Simulation summary

1. KAg₃S₂ (100) surface [Fd3̄m]: r2SCAN+rVV10 surface energy γ 0.45 J m⁻²
2. Co2Ge3 [C2/c], (11-1) surface: DFT (r2SCAN) surface energy γ 1.07 J m⁻²
3. HfFe6Ge6 [P6/mmm], (10-10) surface: DFT (r2SCAN) surface energy γ 1.49 J m⁻²
4. Hf2ZrN4 [Pnma], (100) surface: DFT (r2SCAN) surface energy γ 1.65 J m⁻²
5. pentaniobium trisilicide (Nb₅Si₃) [I4/mcm], (211) surface plane: DFT (r2SCAN) surface energy γ 2.63 J m⁻²
6. Cu2ZnSiS4 [Pc], (011) surface: r2SCAN+rVV10 surface energy γ 0.56 J m⁻²
7. IrIn (221) surface [Pm3̄m]: DFT (r2SCAN) surface energy γ 1.36 J m⁻²
8. Mn₈Co (301) surface [I4/mmm]: DFT (r2SCAN) surface energy γ 1.66 J m⁻²
9. Ba3Al3Si2 [P63/mmc], (0001) surface: DFT (r2SCAN) surface energy γ 0.47 J m⁻²
10. In3GaO6 [R-3], (21-31) surface: r2SCAN+rVV10 surface energy γ 1.47 J m⁻²
11. CaHo₂ZrN₄ (101) surface [Fmm2]: DFT (r2SCAN) surface energy γ 1.11 J m⁻²
12. La₄ThSbTe₄ (310) surface [I4/m]: r2SCAN+rVV10 surface energy γ 0.63 J m⁻²
13. Ta₂Ni₉Cu (100) surface [P4/mmm]: DFT (r2SCAN) surface energy γ 2.64 J m⁻²
14. CsZn4P3 [P4/mmm], (103) surface: r2SCAN+rVV10 surface energy γ 0.53 J m⁻²
15. MnPd₄ (151) surface [Cmmm]: DFT (r2SCAN) surface energy γ 1.52 J m⁻²
16. indium(I) sulfide (In₂S) [R3̄m], (101̄4) surface plane: r2SCAN+rVV10 surface energy γ 0.39 J m⁻²
17. GaSn₂Bi (022̄1) surface [R3m]: r2SCAN+rVV10 surface energy γ 0.69 J m⁻²
18. Sr₃La(CN₂)₂F₅ (112̄) surface [Cm]: r2SCAN+rVV10 (remark: may be polar) surface energy γ 1.16 J m⁻²
19. Th₂N₂S (011̄2) surface [P3̄m1]: r2SCAN+rVV10 surface energy γ 1.31 J m⁻²
20. HgGaSbTe [R3m], (11-20) surface: r2SCAN+rVV10 surface energy γ 0.41 J m⁻²
21. SmPd₂Ge (110) surface [Pnma]: DFT (r2SCAN) surface energy γ 1.25 J m⁻²
22. Sc₃Ni₃Zn (113) surface [Cmcm], ISPIN = 1: DFT (r2SCAN) surface energy γ 1.63 J m⁻²
23. Hf₂Ga (110) surface [I4/mcm]: DFT (r2SCAN) surface energy γ 2.22 J m⁻²
24. MgZr5Ru6 [P-3m1], (11-22) surface: DFT (r2SCAN) surface energy γ 2.52 J m⁻²
25. LiSrAs [Pnma], (101) surface: r2SCAN+rVV10 surface energy γ 0.86 J m⁻²
26. double perovskite barium indium niobate (210) surface: DFT (r2SCAN) surface energy γ 1.30 J m⁻²
27. Mg3InN [Pm-3m], (211) surface: DFT (r2SCAN) surface energy γ 1.08 J m⁻²
28. holmium aluminate perovskite (100) surface: DFT (r2SCAN) surface energy γ 1.75 J m⁻²
29. sulvanite copper tantalum sulfide (110) surface: DFT (r2SCAN) surface energy γ 0.65 J m⁻²
30. Ti₄Mn₃Pt (010) surface [Pmmm]: DFT (r2SCAN) surface energy γ 1.99 J m⁻²
31. BeAl₂SiN₄ (230) surface [Pmn2₁]: DFT (r2SCAN) surface energy γ 2.33 J m⁻²
32. CaGdPt₄ (110) surface [F4̄3m]: DFT (r2SCAN) surface energy γ 1.49 J m⁻²